First-principles data

V3KO7 in C2/m, no. 12 by r2SCAN+U -> density 3.54 g/cm³, energy above competing phases 5 meV/atom
PtYSi in Pnma, no. 62, (210)-oriented surface by r²SCAN -> work function 3.8 eV
SnAuHgCuTe3S in Cm, no. 8 by r2SCAN+rVV10 -> volume 29 Å³ per atom
BaCa7Zr12O32 in Cm by r²SCAN -> shear modulus 49 GPa, Young's modulus 129 GPa
Rb2Ba6Sb5HO in I4/mcm, (001) surface by r2SCAN+rVV10 (remark: may be polar) -> surface energy 0.5 J/m²
InPdSr in Pnma, no. 62, (101)-oriented surface by RPBE -> adsorption energy of S by RPBE -1.85 eV
β-Ta in P42/mnm, no. 136, (111)-oriented surface by r²SCAN -> surface energy 2.8 J/m²; vs lab value: Ta (Im-3m): mean surface energy = 2.5 J/m² (solid-vapor, at the melting point)
AlTcTb in Imma, no. 74 by r²SCAN -> density 8.36 g/cm³, energy above competing phases 1 meV/atom, states at Fermi level 0.62 per eV per atom
Hg7Cd8OsTe8S8 in P1 by r2SCAN+rVV10 -> density 6.74 g/cm³, energy above competing phases 159 meV/atom, cohesive energy 2.47 eV/atom
TaSmB4 in Pbam, no. 55 by r2SCAN+rVV10 -> density 9.25 g/cm³, energy above competing phases 82 meV/atom, states at Fermi level 0.14 per eV per atom
AlGa8V11C4 in C2, no. 5, no spin by r²SCAN -> volume 12 Å³ per atom
Cu2Pd3Sr in P6/mmm, no. 191, (21-30)-oriented surface by r2SCAN+rVV10 -> work function 3.7 eV
Y2Si3 in Imm2, no. 44 by r²SCAN -> shear modulus 46 GPa, Young's modulus 117 GPa
GaPtY2 in P21/m, no. 11 by r²SCAN -> volume 23 Å³ per atom
ZnBa2O3 in C2/c, no. 15, Zn_i center by r2SCAN, against HSE06's band edges -> defect's donor level, below the conduction-band bottom 1.39 eV, defect's deepest level, from the nearer band edge 1.39 eV
PbBi2S4 in Pnma by r²SCAN -> magnetic moment 0.0 μB per atom
SrBi2O6 in P-31m by G0W0@r2SCAN -> theoretical excess of the least direct gap over the band gap by G0W0, before the exciton 0.20 eV
Pb3Y5 in P63/mcm, no. 193 by revTPSS -> magnetic moment 0.0 μB per atom
Ni2Co3Y in P6/mmm, no. 191, face: (0 0 1) by r²SCAN -> surface energy of the lowest termination of (001) 1.30 J/m², work function of the lowest termination of (001) 2.39 eV
ScMg6LiO8 in P4/mmm, no. 123 by r²SCAN -> density 3.59 g/cm³, energy above competing phases 23 meV/atom, cohesive energy 5.43 eV/atom
NaSr3Be3(BO3)3F4 in R3m by HSEsol -> formation energy -3.1 eV per atom
Al2Zn3Te6 in C2, no. 5 by DD-r2SCANH with spin-orbit coupling -> theoretical band gap 2.4 eV
osarsite (OsAsS) in P21/c, no. 14, (010)-oriented surface by r²SCAN -> surface energy 1.5 J/m²
Fe3Ta2Ge in P63/mmc, no. 194 by r2SCAN+rVV10 -> elongation of the equilibrium shape 1.07, flatness of the equilibrium shape 1, share of the equilibrium shape on its main form of face 30 %, mean surface energy of the equilibrium shape 2.914 J/m², formation energy of a 5 nm particle 0.042 eV per atom, sphericity of the equilibrium shape 0.98
RhMn2Te6 in P-31m, no. 162 by r²SCAN -> magnetic moment 0.0 μB per atom
Ti2Sc2O7 in Fd-3m, no. 227 by HSE06 -> theoretical least direct gap 4.01 eV
Mo6GaGe in Pm-3, (100) surface by r²SCAN -> surface energy 2.7 J/m²
stannite CdCu2SiTe4, start: HSE06 by G0W0@HSE06 -> least direct gap by G0W0 from HSE06 1.35 eV, excess of the least direct gap over the band gap by G0W0 from HSE06 0.00 eV
HfBa2Li2S5 in C2/m, no. 12 by r²SCAN -> volume 23 Å³ per atom
Pu2O2Te in I4/mmm by r²SCAN -> bulk modulus 74 GPa
Cu3YLa in Cmcm, no. 63 by r²SCAN -> shear modulus 18 GPa, Young's modulus 49 GPa
GaTi2O in P63/mmc, no. 194 by r²SCAN -> shear modulus 91 GPa, Young's modulus 230 GPa